Crystal, Symmetry, Theory, Result
Zr5AlC2, "P-6m2, no. 187", DFT-HSE06, calculated band gap 0.00 eV
LiHfPtIn, F-43m, DFT (LDA), hole mass (harmonic mean over directions) 0.605 m_e